Simulation summary

Task: estimate the vdW-DF2 result for Sb2O3 in P2_1/m.
Answer: mean electron effective mass 1.41 electron masses

Q: What does DFT (r2SCAN) give for Rh4PtSi2 in R-3m?
A: The volume is 14.3 Å³ per atom.

Q: What does r2SCAN+rVV10 give for LaPtAlGe in Cmcm (+2% uniaxial strain along [010])?
A: The density of states within about 0.2 eV of the Fermi level is 0.569 states/eV per atom.

Q: What does PBEsol+D3(BJ) give for RbMgSb in P4/nmm?
A: The elastic Debye temperature is 189.1 K.

Q: What does DFT-PBEsol give for WCu3 in Fm-3m (-3.6% biaxial strain in the (001) plane) (remark: doubtful: the average over energy may be far from the value at the Fermi level itself, and can even change the other way)?
A: The density of states within about 0.2 eV of the Fermi level is 0.577 states/eV per atom.

Q: What does DFT (r2SCAN) give for Pb3Si4C2Ge5 in R3m (remark: doubtful: the result may have an error that comes from the set-up or the analysis)?
A: The mean distance from the Pb site to its first shell of neighbours is 2.499 Å.

Task: estimate the DFT (r2SCAN) result for Rb2K2SnBi2 in R-3m.
Answer: formation energy -0.29 eV per atom

Task: estimate the SevenNet-l3i5 (machine-learned potential) result for MnInF6 in R-3m.
Answer: lowest optical phonon at the zone centre (negative if imaginary) -116.2 cm⁻¹

Q: What does DFT-PBEsol give for PbS in R3m?
A: The hole mass (harmonic mean over directions) is 0.559 m_e.
Experiment gives PbS (halite, Fm-3m) a hole mass of 0.1 m_e (density-of-states).

Q: What does PET-OMat-S (machine-learned potential) give for AgIrRh4Ni2Al8 in Imm2?
A: The volume is 13.6 Å³ per atom.

Q: What does PET-OMat-S (machine-learned potential) give for Sc2Pt2Ge3 in Cmcm?
A: The volume is 18.1 Å³ per atom.

Q: What does rVV10 give for C28H16N2 in C2/c (at 1.5 GPa)?
A: The lowest optical phonon at the zone centre (negative if imaginary) is 25.76 cm⁻¹.

Q: What does rSCAN give for NbCo2Si in Fm-3m?
A: The formation energy is -0.37 eV per atom.

Task: estimate the DFT-PBEsol result for MnNbZn4 in F-43m.
Answer: net magnetic moment 0.08 μB per atom

Task: estimate the hybrid DFT (HSE06) result for Cs2NaNF6 in Fm-3m (remark: doubtful).
Answer: hole mass (harmonic mean over directions) 6.694 m_e

Q: What does hybrid DFT (HSE06) give for FeCo2Pt3 in Cm?
A: The density of states within about 0.2 eV of the Fermi level is 0.346 states/eV per atom, the spin polarisation near the Fermi level is -19.20 % and the largest spin moment on one atom is 3.418 μB.